DFT results

r2SCAN meta-GGA gives Sr3Ag3In [#12] a formation energy of -0.3 eV/atom.

r2SCAN+rVV10 predicts that Rb3BeCl5 [#140] has a formation energy of -2.2 eV/atom.

r2SCAN meta-GGA gives NiAgAu4 [#123] a formation energy of 0.0 eV/atom.

r2SCAN meta-GGA gives TbPaMoO6 [P42nm] a formation energy of -3.2 eV/atom.

r2SCAN+rVV10 predicts that Tl3LaNd2Te6 [#12] has a formation energy of -1.3 eV/atom.

r2SCAN+rVV10 gives NaTlCa2Cl6 [#146] a formation energy of -2.3 eV/atom.

r2SCAN meta-GGA predicts that Tl2Al2O(PO4)2 [#2] has a formation energy of -2.5 eV/atom.

r2SCAN+rVV10 gives SrCaAuAs [F-43m] a formation energy of -1.1 eV/atom.

r2SCAN meta-GGA gives Mg2MoGa3 [#63] a formation energy of -0.2 eV/atom.

r2SCAN meta-GGA gives Ba2Cu(AsO4)2 [#2] a formation energy of -2.0 eV/atom.

r2SCAN+rVV10 predicts that C13H19N3O5 [#4] has a formation energy of -0.4 eV/atom.

r2SCAN meta-GGA predicts that Au4In2BiSb [#139] has a formation energy of -0.1 eV/atom.